DFT results

compound & case & theory & remark & result \\
\hline
reaction Ir(cyclo[C(CHCH3)CHCHCHCH])(cod)* → Ir(cod)* + cyclo[C(CHCH3)CHCHCHCH]* on Al/Ir-terminated IrAl(110) & cod: 1,5-cyclooctadiene & harmonic transition-state theory on optB88-vdW//rev-vdW-DF2 & the same calculation in rev-vdW-DF2 missed its lab check on barriers; an adsorbate's ring lies on the surface, and has nearly left its metal & base-10 logarithm of the forward reaction rate constant in s⁻¹ at 200 °C 12.9; base-10 logarithm of the forward reaction rate constant in s⁻¹ at 300 °C 13.0; base-10 logarithm of the forward reaction rate constant in s⁻¹ at 400 °C 13.1 \\
perovskite BaZrO3 with 1 Y for Zr and 1 F for O in 8 formula units & lowest arrangement found, stress-free, space group Cm, pseudocubic axes a ≤ b ≤ c & PBEsol on r²SCAN+rVV10 geometries & not checked against measurements & average fluorine Born charge along a -2.42 e; average Z*bb(F) -1.31 e; mean Z*cc(F) -1.31 e \\
W interstitial in hydrogenated amorphous silicon nitride (a-SiN:H, 20 at.% H) & net charge +1, mean of per-cell minimum-energy sites & r2SCAN & the glass is a bond-switching model & Bader charge of W 1.59 e; M_tot 1 μB \\
GaAs & O substitutional on As, charge +1, C3v symmetry, local vibrational mode: the highest of 2, 2-fold degenerate & r2SCAN & - & harmonic ¹⁶O → ¹⁸O isotope shift for the defect O atom -20.6 cm-1 \\